Simulation summary

[GAM] rhombohedral Co6Ru [#148], (10-11) surface plane, 8.3 Å slab (remark: doubtful: it includes the strain energy of another functional's geometry): surface energy γ = 2.68 J/m2
[r²SCAN] rhombohedral Al2CuAu4Mg [#166], (10-10) surface plane, 6.4 Å slab (remark: doubtful: the cells may differ in a second way, such as a distortion that only some of them made, so their differences needn't come from the stated change): surface energy γ = 0.99 J/m2
[GGA-PBEsol] orthorhombic GaZn2Hf2 [#65], (110) surface plane, 4.0 Å slab: surface energy γ = 1.91 J/m2
[HSE] trigonal Rh2MoTi3 [#164], (10-10) surface plane, 11.3 Å slab (remark: doubtful: it includes the strain energy of another functional's geometry): surface energy γ = 2.74 J/m2
[PBEsol+SOC] hexagonal Al3FeTi2 [#194], (10-10) surface plane, 4.4 Å slab: surface energy γ = 1.78 J/m2
[SCAN+rVV10] tetragonal Rb2TeCl2Br4 [#87], (101) surface plane, 6.1 Å slab (remark: doubtful: it includes the strain energy of another functional's geometry): surface energy γ = 0.12 J/m2
[GGA-PBEsol] hexagonal PdSmP [#194], (11-20) surface plane, 8.3 Å slab: surface energy γ = 1.42 J/m2
[r²SCAN] tetragonal SnV7 [#139], (100) surface plane, 6.4 Å slab: surface energy γ = 2.45 J/m2
[HSE] Ta2AlC MAX phase [P63/mmc], (11-20) surface, 7.7 Å film (remark: doubtful: it includes the strain energy of another functional's geometry): surface energy γ = 3.08 J/m2
[vdW-DF-cx] cubic Na2KSb [#225], (110) surface plane, 10.9 Å slab (remark: doubtful: it includes the strain energy of another functional's geometry): surface energy γ = 0.50 J/m2
[GGA-PBEsol] monoclinic IrSbAs [#14], (001) surface plane, 8.8 Å slab: surface energy γ = 1.31 J/m2
[r²SCAN+D3(BJ)] monoclinic Mg2C3 [#12], (100) surface plane, 14.0 Å slab (remark: doubtful: it includes the strain energy of another functional's geometry): surface energy γ = 2.08 J/m2
[GGA-PBEsol] tetragonal Cu2Ge [#129], (100) surface plane, 9.2 Å slab: surface energy γ = 1.31 J/m2
[PET-OMAD-S (machine-learned potential)] Nb2VAu2 [I4/mmm], (001) surface, 22.8 Å film: surface energy γ = 1.46 J/m2
[LDA] orthorhombic NiRb2Sb2 [#63], (100) surface plane, 7.3 Å slab (remark: doubtful: it includes the strain energy of another functional's geometry): surface energy γ = 0.20 J/m2
[GGA-PBEsol] monoclinic Nb2LaO6 [#12], (110) surface plane, 7.3 Å slab: surface energy γ = 0.71 J/m2
[r²SCAN] rhombohedral Al2La2Se [#166], (11-20) surface plane, 8.7 Å slab: surface energy γ = 1.15 J/m2
[LDA] monoclinic PbLi2Rb2O4 [#12], (010) surface plane, 3.4 Å slab (remark: doubtful: it includes the strain energy of another functional's geometry): surface energy γ = 0.80 J/m2
[EAM (force field)] tetragonal Cu2CoZr [#139], (100) surface plane, 7.2 Å slab: surface energy γ = 2.20 J/m2
[SOGGA] rhombohedral Sn6AuNi [#148], (11-20) surface plane, 12.7 Å slab (remark: doubtful: it includes the strain energy of another functional's geometry): surface energy γ = 0.71 J/m2
[HSE] In2GaAl2As5 [Imm2], (010) surface, 6.2 Å film: surface energy γ = 0.71 J/m2
[GGA-PBEsol] rhombohedral ordered Cd0.5Zn0.5S0.75Te0.25 [#160], (11-20) surface plane, 8.1 Å slab: surface energy γ = 0.21 J/m2
[MACE-MPA-0 (machine-learned potential)] monoclinic W2K2O7 [#14], (010) surface plane, 20.6 Å slab (remark: doubtful): surface energy γ = 0.25 J/m2
[HSE] tetragonal Au6PdMg [#139], (100) surface plane, 10.0 Å slab (remark: doubtful: it includes the strain energy of another functional's geometry): surface energy γ = 1.10 J/m2
[HSE] orthorhombic ordered Hf0.5Zr0.5AsS [#44], (100) surface plane, 7.1 Å slab (remark: doubtful: it includes the strain energy of another functional's geometry): surface energy γ = 1.37 J/m2
[GGA-PBEsol] ZrMoGe [Pnma], (001) surface, 16.6 Å film: surface energy γ = 2.37 J/m2
[GGA-PBEsol] RuCo2Ni2 [C2/m], (100) surface, 10.8 Å film: surface energy γ = 2.78 J/m2
[HSE] monoclinic Hf4NO [#14], (001) surface plane, 14.0 Å slab (remark: doubtful: it includes the strain energy of another functional's geometry): surface energy γ = 2.70 J/m2
[r²SCAN] Cd4ZnTe5 [Cm], (010) surface, 4.5 Å film: surface energy γ = 0.23 J/m2
[optB88-vdW] triclinic Al3Ag7 [#2], (100) surface plane, 7.8 Å slab (remark: doubtful: it includes the strain energy of another functional's geometry): surface energy γ = 1.17 J/m2
[HSE] monoclinic AlAg3 [#15], (001) surface plane, 4.7 Å slab (remark: doubtful: it includes the strain energy of another functional's geometry): surface energy γ = 0.80 J/m2
[r²SCAN] orthorhombic NiPt2Co [#25], (110) surface plane, 4.3 Å slab: surface energy γ = 1.82 J/m2